We ran PBE on TiTaAl6 [Cmmm] (-2% biaxial strain in the (001) plane) and found that its density of states N(E) averaged over approximately EF ± 0.2 eV is 0.294 states/eV per atom.
When HfSnSe₄ (hafnium tin selenide) [P4/mmm] (P = 2 GPa) is calculated with PBE, the density of states N(E) averaged over approximately EF ± 0.2 eV is 0.576 states/eV per atom.
We ran SCAN on VMoC₂ (vanadium molybdenum carbide) [R3̄m] (P = 9 GPa) and found that its density of states N(E) averaged over approximately EF ± 0.2 eV is 0.537 states/eV per atom and its average vF is 5.319 10⁵ m/s.
When C15 MgZn2 [Fd-3m] (started as R32) is calculated with PBEsol, the density of states N(E) averaged over approximately EF ± 0.2 eV is 0.227 states/eV per atom.
We ran optB88-vdW on WPBr [P6̄m2] and found that its density of states N(E) averaged over approximately EF ± 0.2 eV is 0.834 states/eV per atom.
We ran PBE+D3(BJ) on simple cubic Sb (remark: doubtful) and found that its density of states N(E) averaged over approximately EF ± 0.2 eV is 0.493 states/eV per atom and its relative energy vs. the R3̄m polymorph is 47.48 meV/atom.
We ran RPBE on B2 AlCo and found that its density of states N(E) averaged over approximately EF ± 0.2 eV is 0.444 states/eV per atom and its average vF is 3.014 10⁵ m/s.
We ran r²SCAN on TaNbRu₆ intermetallic [P4/mmm] (sheared by +1.2% between the [001] and [110] axes) and found that its density of states N(E) averaged over approximately EF ± 0.2 eV is 1.097 states/eV per atom, its ΔE vs. the undeformed cell is 1.258 meV/atom and its σ_shear is 2.244 GPa.
We ran PBE on Al₄ISe₂S [Cm] and found that its density of states N(E) averaged over approximately EF ± 0.2 eV is 0.210 states/eV per atom.
When YbSnWO₆ (ytterbium tin tungsten oxide) [P4mm] is calculated with LDA, the density of states N(E) averaged over approximately EF ± 0.2 eV is 0.661 states/eV per atom.
We ran r²SCAN on Ni4GeSi3 [Pm] and found that its density of states N(E) averaged over approximately EF ± 0.2 eV is 0.240 states/eV per atom.
When HfH2 [I4/mmm] (on the lattice of TiH2) is calculated with PBE, the density of states N(E) averaged over approximately EF ± 0.2 eV is 0.233 states/eV per atom.